Crystal  Symmetry  System  Functional  Remark  Result  observed
adsorbed nickel cluster of 3 atoms on clean RuO2(110)  -  most stable isomer not lying flat on the surface  DFT (PBEsol)  the slab's magnetism may be an artefact  shortest Ni-Ni bond length in the cluster 2.18 Å; shortest distance to a surface O atom 1.86 Å; cluster net charge from Bader analysis 1.00 e; Hirshfeld net spin population N↑ − N↓ of the cluster 2.7 μB; adhesion energy of the cluster to the support, without cluster relaxation energy (positive = attractive) 6.02 eV  -
β-Si3N4(0001) with 6.0 NH2 and 6.0 NH per nm²  -  C atom (in a molecule with no bond to the surface; bonded to 4 C) of intact adsorbed dicobalt hexacarbonyl tert-butylacetylene, coverage 0.67 per nm²  r2SCAN ΔSCF on r2SCAN+rVV10 geometries  not checked against measurements  core-level C 1s binding-energy shift (relative to C bonded to 4 C in gaseous CCTBA) -0.91 eV; initial-state part of the C 1s shift (relative to C bonded to 4 C in gaseous CCTBA) -0.22 eV; final-state (screening) part of the C 1s shift (relative to C bonded to 4 C in gaseous CCTBA) -0.69 eV  -
adsorbate-free Ru (0001) facet  -  Mo atom (bonded to 4 N, and to Ru of the surface) of intact adsorbed Mo(NtBu)2(NMe2)2, adsorption density 0.63 nm⁻²  PBEsol ΔSCF on r2SCAN+rVV10 geometries  its lab check passed, but had no case like this; partly dissociated, with a bond stretched by over 18%; its calibration, in a metal, may not carry over; less sure for a transition metal in a compound  Mo 3d5/2 core-level binding energy relative to E_F (calibrated against one experimental peak) 228.67 eV  -
a-InGaZnO4 at a low density of 4.75 g/cm³  -  O atom (neighbours Ga at 1.82 Å (which has 4 O), Ga at 1.88 Å (4 O), In at 2.22 Å (4 O); 4.44 Å from the defect) at interstitial H (charge 0; as a hydroxyl; nearest metals Ga at 2.4 Å, Zn at 2.6 Å, In at 2.7 Å, Ga at 3.2 Å and Zn at 3.2 Å)  HSE06 on r2SCAN geometries  not checked against measurements; a learned potential made the glass; it may ionize in a larger cell  A_iso(¹⁷O) -77.7 MHz; ¹⁷O hyperfine tensor eigenvalue closest to zero -71.4 MHz; intermediate-magnitude ¹⁷O A-tensor principal component -71.5 MHz; ¹⁷O HFC tensor principal value of greatest magnitude -90.2 MHz  -
amorphous In-Ga oxide (In:Ga = 3:1)  -  O atom (bonded to 3 In and 1 Ga; to 2 In and 1 Ga without the defect; 3.60 Å from the defect) at an O vacancy with one H 2.3 Å away (charge -1; as H on metal; the missing O was bonded to 4 In; the metals nearest to the vacant site are Ga at 1.6 Å, In at 2.2 Å, In at 2.3 Å, In at 2.6 Å and In at 3.7 Å)  LAK on r2SCAN geometries  such values missed their lab check; a learned potential made the glass; it may ionize in a larger cell; metals trap two of the electrons, and in HSE06 such forms are almost never as stable as charge +1  ¹⁷O NMR quadrupolar coupling parameter C_Q -2.08 MHz  -
monoclinic Ga2O3  -  (Ca_Ga + v_O) complex, most stable geometry for each charge state  r2SCAN meta-GGA  not checked against measurements  relaxation volume in charge state +2 with the Fermi level at the valence band maximum 4.6 Å³; relaxation volume (charge state +2, electron reservoir at the CBM) 19.0 Å³  -
cubic W(211) surface  Im-3m  without surface reconstruction  DFT (PBEsol)  not checked against measurements  surface energy 3.8 J/m^2  W (Im-3m): mean surface energy 2.9 J/m²
V2AlC  P63/mmc  Zr on Al's site  optB86b-vdW on r2SCAN geometries  not checked against measurements  dissolution energy of Zr with elemental bulk Zr and Al as reference states 1.01 eV  -
indium gallium oxide (amorphous, 1 In per 5 Ga)  -  15 O atoms (those within 4 Å of the defect) at an O vacancy holding two H (charge 0; as two H on metals; the missing O was bonded to 1 In and 2 Ga; nearest metals Ga at 1.6 Å, Ga at 2.1 Å, In at 2.4 Å, Ga at 3.2 Å and Ga at 3.6 Å)  r2SCAN meta-GGA  not checked against measurements; a learned potential made the glass  average defect-induced change in the initial-state O 1s binding energy of the same atoms -0.01 eV  -
cubic GaAs  F-43m  As on Ga's site at the As core of the Frank partial of vacancy type, 1/3⟨111⟩ partial dislocation, line along ⟨110⟩, fault in the (111) plane, core configuration of lowest energy found, periodic images of the defect 16.0 Å apart along the line  r2SCAN meta-GGA  this method missed its lab check in Si; the clean core has a lower form, which was corrected for  E_b to the dislocation (E_b > 0 attractive), E_F at midgap, q_core = 0, q_bulk = +1 1.41 eV; E_b to the dislocation (q = +1, E_b > 0 attractive) 0.98 eV; E_b to the dislocation (q = 0, E_b > 0 attractive) 1.54 eV  -
SiBr3* → SiBr2* + Br* on Si-terminated HfSi(210) (b < c < a)  -  -  harmonic transition-state theory on r2SCAN+rVV10//rev-vdW-DF2  the same calculation in rev-vdW-DF2 missed its lab check on barriers  log10 of the rate constant of the forward reaction in s⁻¹ at 200 °C 11.7; log10 of the rate constant of the forward reaction in s⁻¹ at 300 °C 11.9; log10 of the rate constant of the forward reaction in s⁻¹ at 400 °C 12.0; log10 k_b (s⁻¹ per site, unit coverages) at 300 °C 8.1  -
hydroxyl-terminated monoclinic HfO2(-111) with 2.3 terminal and 2.3 bridged OH per nm²  -  band of the Hf-O stretch of OH bonded to Hf (one mode per cell) at the reacting site before the step O-H* + O-MoO2Cl* → (O)2MoO2* + HCl (earlier: MoO2Cl2 binds at O-H and loses Cl as HCl), slab model with a cell area of 1.3 nm²  DFT (PBEsol)  other bonds also changed, which the equation doesn't show  mean bond distance of the stretching bonds 2.043 Å  -
low quartz (SiO2)  -  (Sn_Si + Zr_Si) complex, most stable geometry for each charge state  HSE06 hybrid DFT  the supercell may bias an open shell's anisotropy; not checked against measurements  P_min (q = +1, E_F at VBM), lowest principal value of the elastic dipole tensor P_ij (P > 0 for expansion) -5.5 eV; P_2 (principal elastic dipole components ordered P_1 ≤ P_2 ≤ P_3, positive = expansive), q = +1, E_F = E_VBM 1.2 eV; maximum eigenvalue of the elastic dipole tensor P_ij for q = +1 and E_F = E_VBM (positive = expansive) 11.2 eV  -
TiN  Fm-3m  open step along [11-2] on the N-ended (111) surface, unreconstructed, one layer high, from the vicinal (243) surface with terraces 8.9 Å wide, lowest-energy edge termination in PBEsol at midway chemical potentials, whose least coordinated atom is N with 3 neighbours, with 1 fewer N atom per period than the crystal and its terraces would have  r2SCAN+rVV10 on rescaled PBEsol geometries  such dipoles came out smaller than the few measured ones  dipole moment per step-edge period μ_step (positive for a work function decrease) 2.670 D  -
gas-phase dissociative ionization e⁻ + Zr(NMe2)3(SMe) → Zr(NMe2)2(SMe)⁺ + NMe2 + 2 e⁻  -  -  B2GP-PLYP-D3(BJ)//ωB97X-D3(BJ)  not checked against measurements  0 K thermochemical threshold energy 9.40 eV  -
amorphous phase of In-Ga-Zn-O with 1:4:1 cation stoichiometry  -  O atom (bonded to 1 In and 3 Ga; 3.50 Å from the defect) at an O vacancy holding two H (charge +2; as one H on metal and a hydroxyl; the missing O was bonded to 2 Ga and 1 Zn; nearest metals Ga at 1.8 Å, Ga at 1.9 Å, Zn at 2.6 Å, Ga at 2.9 Å and Ga at 3.7 Å)  r2SCAN meta-GGA  such values missed their lab check; a learned potential made the glass  ¹⁷O NMR quadrupolar coupling parameter C_Q 2.48 MHz; EFG asymmetry parameter η 0.72  -
cluster of 2 Ni atoms on adsorbate-free Ge(100) in the p(2×2) buckled-dimer reconstruction  -  putative ground state, reactive adsorption included  DFT (PBEsol)  the same calculation in r2SCAN+rVV10 missed its lab check; an atom lies within the surface; the lowest form lies wholly beneath the top layer; it reacts with the surface, and a lower structure may well be missing  binding energy per atom relative to isolated adatoms (positive = bound) -0.35 eV  -
Ta at the coincidence interface of Cu(111) with two sheets of graphene  -  one solute atom per 0.66 nm², matched at 12:13 surface cells, rotated by 16.1°, graphene strained by -1.5% and -1.5%  rev-vdW-DF2  not checked against measurements; an idealized interface, with no sites tried inside the graphene  segregation energy at the most stable site, relative to a substitutional site in bulk Cu (negative = favorable segregation) 0.15 eV  -
cubic Au  Fm-3m  dissolved Be  RPBE on r2SCAN geometries  the same calculation in r2SCAN missed its lab check on differences between solutes  equilibrium activation enthalpy of vacancy-assisted diffusion, with its most stable site as the zero of energy 0.31 eV  -
amorphous In-Ga-Zn oxide (In:Ga:Zn = 4:1:1)  -  In atom (bonded to 6 O; 2.59 Å from the defect) at interstitial H (charge -1; as a hydroxyl; nearest metals In at 2.6 Å, In at 2.6 Å, In at 2.7 Å, Ga at 3.1 Å and In at 3.1 Å)  r2SCAN meta-GGA  not checked against measurements; a learned potential made the glass; metals trap two of the electrons, and in HSE06 such forms are almost never as stable as charge +1; includes a lasting rearrangement of the glass; without the cell's charged background, about 0.2 eV higher per unit of positive charge; with the core hole its sign may differ  ΔE_B(In 1s, initial state) with respect to the pristine-film In average -0.17 eV; In 1s binding energy shift without final-state effects, relative to the same atom in the absence of the defect 0.39 eV  -
gas-phase reaction Ru(cyclo[CHCHCHCHN])(EtCp) + SiF(OSiH3)3 → Ru(cyclo[CHCHCHCHN])F + Si(OSiH3)3(cyclo[C(CH2CH3)CHCHCHCH])  -  second reactant: a molecular model of a fluoride; surface modeled: silica  transition-state theory with Eckart tunneling on PW6B95-D3(BJ)//ωB97X-D3(BJ)  not checked against measurements; in ωB97M-V at 300 °C it's limited by the products' separation, so only an upper bound  log₁₀ of the second-order rate constant (cm³ molecule⁻¹ s⁻¹) in the infinite-pressure limit at 100 °C -64.6; log₁₀ of the second-order rate constant (cm³ molecule⁻¹ s⁻¹) in the infinite-pressure limit at 200 °C -52.8; log₁₀ of the second-order rate constant (cm³ molecule⁻¹ s⁻¹) in the infinite-pressure limit at 300 °C -45.1; log₁₀ of the second-order rate constant (cm³ molecule⁻¹ s⁻¹) in the infinite-pressure limit at 400 °C -39.7  -
w-AlN  -  (Hf_Al + Zr_Al) complex, charge -1, spin 1/2, about Cs symmetry, nucleus: N with 3 Al at 1.87 to 1.88 Å, 1 Hf at 2.14 Å and 1 Zr at 2.67 Å, 2.67 Å from the atom with the most spin  r2SCAN on HSE06 geometries  -  e²Qq/h (¹⁴N) -1.03 MHz; Voronoi spin population of the atom 0.056 electrons  -
diamond cubic Si  -  (Pt_Si + Na_i) complex, charge 0, spin 1/2, about C1 symmetry, nucleus: Pt with 4 Si at 2.32 to 2.38 Å and 1 Na at 2.67 Å, part of the defect and with the most spin  HSE06 hybrid DFT  transition-metal guests' couplings missed their lab check; the ground state is unsure; much of the isotropic part may be the PAW potential's error; the orbital term is left out, and may be large  A_iso(¹⁹⁵Pt) -282 MHz  -
wurtzite GaN  P63mc  W on Ga's site, charge +2, spin 1/2, about Cs symmetry, nucleus: Ga with 4 N at 1.92 to 2.00 Å, 3.27 Å from the atom with the most spin, mean of 2 alike  PBEsol on HSE06 geometries  -  nuclear quadrupole coupling constant (NQCC) of gallium-69 23.4 MHz; Voronoi spin population of the atom 0.017 electrons  -
reaction Co(iPr-amd)2* → Co(iPr-amd)* + iPr-amd* on Co/Si-terminated CoSi2(110)  -  iPr-amd: N,N'-diisopropylacetamidinate  harmonic transition-state theory on optB88-vdW//rev-vdW-DF2  the same calculation in rev-vdW-DF2 missed its lab check on barriers; the surface itself rearranges; DFT didn't follow the whole path; further bonds break past the saddle  log10 of the rate constant of the forward reaction in s⁻¹ at 200 °C 8.2; log10 of the rate constant of the forward reaction in s⁻¹ at 300 °C 9.0; log10 of the rate constant of the forward reaction in s⁻¹ at 400 °C 9.6; log10 k_b (s⁻¹ per site, unit coverages) at 300 °C -17.6; log10 of the probability of reaction per surface impingement from the gas at 300 °C 0.0  -
reaction Rh(Me-amd)(CO)2* + O* → Rh(CO)2* + CH3NC(CH3)(O)NCH3* on Rh(111) precovered with 10.2 O per nm²  -  1.57 nm² cell, Me-amd: N,N'-dimethylacetamidinate  harmonic transition-state theory on r2SCAN+rVV10//rev-vdW-DF2  the same calculation in rev-vdW-DF2 missed its lab check on clean surfaces' barriers; the barrier may be too high, as the path starts above the reactants' lowest state; DFT didn't follow the whole path; the slab's lower magnetic state isn't used; may be too fast, as any rise to the separated fragments isn't counted  base-10 logarithm of the per-site forward rate constant in s⁻¹ at 200 °C and unit coverages -40.7; base-10 logarithm of the per-site forward rate constant in s⁻¹ at 300 °C and unit coverages -31.3; base-10 logarithm of the per-site forward rate constant in s⁻¹ at 400 °C and unit coverages -24.7  -
the reaction BF2* → BF* + F* on Pt(111)  -  -  harmonic transition-state theory on rev-vdW-DF2  this method missed its lab check on barriers  log10 of the rate constant of the forward reaction in s⁻¹ at 200 °C -1.8; log10 of the rate constant of the forward reaction in s⁻¹ at 300 °C 0.7; log10 of the rate constant of the forward reaction in s⁻¹ at 400 °C 2.4; log10 k_b (s⁻¹ per site, unit coverages) at 300 °C 10.4  -
F-43m phase of BAs with Si-for-B substitution at 3.12% of the B positions (doping level 1.1×10²¹ cm⁻³)  -  neutral dopants on a regular lattice, r2SCAN cell of the dopant-free crystal, SOC off  r2SCAN meta-GGA  the same calculation in HSE06 missed its lab check  calculated ΔE_g (undoped host, same electron density, jellium background) -0.010 eV; optical mass of the pristine host at the same free-electron density with compensating jellium 0.372 m0; unscreened plasma energy E_p of the undoped host with an equal conduction-electron density on a uniform positive background 2.06 eV  -
PtAl2  Fm-3m  free-standing 1.88 nm thick (110) film, 9 atomic layers, 300 K, current along [1-10]  r2SCAN meta-GGA  not checked against measurements  ballistic conductance per unit width for a Fermi level shift of -0.2 eV 16.5 G₀/nm; ballistic conductance per unit width for a Fermi level shift of -0.1 eV 16.2 G₀/nm; ballistic conductance per unit width for a Fermi level shift of +0.1 eV 15.9 G₀/nm; ballistic conductance per unit width for a Fermi level shift of +0.2 eV 17.3 G₀/nm  -
otherwise H-covered 2×1 surface of 3C-SiC(001)  -  reaction NH2* → NH* + H* (decomposition of an adsorbed fragment; the group's H moves to a surface Si atom that is bonded to its site) at the two atoms of one dimer (Si-NH2 and bare Si), 1.52 nm² simulation cell  transition-state theory on rev-vdW-DF2//r2SCAN+rVV10  r2SCAN+rVV10 missed its lab check on barriers; the reference surface relaxed to a lower form  log10 of the rate constant in s⁻¹ at 1100 °C 5.9; log10 of the rate constant in s⁻¹ at 1350 °C 7.1; log10 of the rate constant in s⁻¹ at 1600 °C 8.0  -
surface-hydroxylated m-ZrO2(-111) (4.5 OH_br/nm²)  -  surface Zr atom (bonded to 7 O, and to F of the adsorbate; 1.7 Å below the adsorbate-free surface's top heavy atom) beside intact adsorbed BF3, adsorption density 0.75 nm⁻²  PBEsol ΔSCF on r2SCAN+rVV10 geometries  its lab check passed, but had no case like this; a bond of the surface opens; less sure for a transition metal in a compound  zirconium 3d5/2 core-electron binding energy shift (ΔCEBE) from the same level in the substrate 0.31 eV  -
amorphous In-Zn oxide (In:Zn = 1:3)  -  Zn atom (bonded to 4 O; 2.95 Å from the defect) at interstitial H (charge -1; as a hydroxyl; nearest metals Zn at 2.5 Å, In at 2.5 Å, Zn at 2.6 Å, In at 2.7 Å and Zn at 2.7 Å)  HSE06 on r2SCAN geometries  such values missed their lab check; a learned potential made the glass; it may ionize in a larger cell; metals trap two of the electrons, and in HSE06 such forms are almost never as stable as charge +1  ⁶⁷Zn C_Q 27.9 MHz  -